MgCdTeS (Cm, #8)
functional: r2SCAN0
formation energy referenced to the Cm phases of MgCdS2 and MgCdTe2: 13.80 meV per atom